NaICl2 (No. 194) / MACE-MPA-0 (machine-learned potential) / elastic modulus C44: 1.04 GPa / Poisson's ratio (Voigt–Reuss–Hill average): 0.355 / longitudinal sound velocity vl (polycrystalline): 2.557 km s⁻¹ / aggregate shear-wave velocity VS: 1.212 km s⁻¹ / Debye temperature ΘD from the average sound velocity: 124.4 K
Pd2Ir (No. 139) / PET-OMat-S (machine-learned potential) / elastic modulus C44: 98.80 GPa / Poisson's ratio (Voigt–Reuss–Hill average): 0.330 / longitudinal sound velocity vl (polycrystalline): 4.496 km s⁻¹ / aggregate shear-wave velocity VS: 2.265 km s⁻¹ / Debye temperature ΘD from the average sound velocity: 306.8 K